Calculations on an O atom (bonded to 2 In and 2 Zn; 3.41 Å from the defect) at an O vacancy (charge +2; the missing O was bonded to 3 In and 1 Zn; nearest metals In at 2.0 Å, In at 2.2 Å, In at 2.6 Å, Zn at 2.8 Å and Zn at 2.9 Å) in amorphous InZnO_x (In/Zn = 1/3) with HSE06 on r²SCAN geometries (remark: such values missed their lab check; a learned potential made the glass; includes a lasting rearrangement of the glass) yield a C_Q (e²qQ/h) of ¹⁷O of 3.65 MHz.
Calculations on an O atom (bonded to 1 Ga and 2 Zn; 2.71 Å from the defect) at an O vacancy holding two H (charge 0; as two H on metals; the missing O was bonded to 1 In and 3 Zn; nearest metals Zn at 1.9 Å, Zn at 2.1 Å, In at 2.1 Å, Zn at 2.8 Å and Zn at 3.3 Å) in amorphous oxide with a metal composition of In:Ga:Zn = 3:1:1 with LAK on r²SCAN geometries (remark: such values missed their lab check; a learned potential made the glass; the sign means little, as η is near 1) yield a C_Q (e²qQ/h) of ¹⁷O of 4.02 MHz.
Calculations on an O atom (bonded to 3 Ga; 3.71 Å from the defect) at an O vacancy holding two H (charge +2; as one H on metal and a hydroxyl; the missing O was bonded to 4 Ga; nearest metals Ga at 1.8 Å, Ga at 2.1 Å, Ga at 2.2 Å, Ga at 2.4 Å and Ga at 3.3 Å) in am-Ga$_{2}$O$_{3}$ with LAK on r²SCAN geometries (remark: such values missed their lab check; a learned potential made the glass) yield a C_Q (e²qQ/h) of ¹⁷O of 5.72 MHz.
With r²SCAN, we obtain for an O atom (bonded to 1 In and 3 Zn at 1.97 to 2.15 Å) in amorphous oxide with a metal composition of In:Ga:Zn = 1:1:4 (defect-free, melt-quenched sample 2) (remark: such values missed their lab check; a learned potential made the glass) a C_Q (e²qQ/h) of ¹⁷O of 2.26 MHz and an electric field gradient asymmetry parameter of 0.17.
Calculations on an O atom (bonded to 3 In at 2.09 to 2.24 Å) in amorphous oxide with a metal composition of In:Ga:Zn = 2:1:2 (defect-free, melt-quenched sample 3) with LAK on r²SCAN geometries (remark: such values missed their lab check; a learned potential made the glass; the sign means little, as η is near 1) yield a C_Q (e²qQ/h) of ¹⁷O of -3.74 MHz.
With r²SCAN, we obtain for an O atom (bonded to 3 In and 1 Ga; 3.63 Å from the defect) at interstitial H (charge -1; as a hydroxyl; nearest metals Zn at 2.3 Å, Ga at 2.4 Å, In at 2.6 Å, In at 2.6 Å and In at 2.9 Å) in amorphous oxide with a metal composition of In:Ga:Zn = 10:1:1 (remark: such values missed their lab check; a learned potential made the glass; it may ionize in a larger cell; metals trap two of the electrons, and in HSE06 such forms are almost never as stable as charge +1; includes a lasting rearrangement of the glass; the sign means little, as η is near 1) a C_Q (e²qQ/h) of ¹⁷O of 1.68 MHz and an electric field gradient asymmetry parameter of 0.92.
Calculations on an O atom (bonded to 2 In and 2 Zn; 2.53 Å from the defect) at interstitial H (charge -1; as a hydroxyl; nearest metals Zn at 2.3 Å, In at 2.6 Å, In at 2.8 Å, Zn at 2.9 Å and In at 2.9 Å) in amorphous oxide with a metal composition of In:Ga:Zn = 5:1:6 with LAK on r²SCAN geometries (remark: such values missed their lab check; a learned potential made the glass; it may ionize in a larger cell; metals trap two of the electrons, and in HSE06 such forms are almost never as stable as charge +1) yield a C_Q (e²qQ/h) of ¹⁷O of 1.51 MHz.
Calculations on an O atom (bonded to 1 In, 1 Ga and 1 Zn; 2.49 Å from the defect) at interstitial H (charge -1; as H on metal; nearest metals Ga at 1.7 Å, In at 2.0 Å, In at 2.4 Å, In at 3.2 Å and Ga at 3.4 Å) in amorphous InGaZnO4 of low density (4.75 g/cm³) with HSE06 on r²SCAN geometries (remark: such values missed their lab check; a learned potential made the glass; usually not the lowest form at this charge) yield a C_Q (e²qQ/h) of ¹⁷O of 5.60 MHz.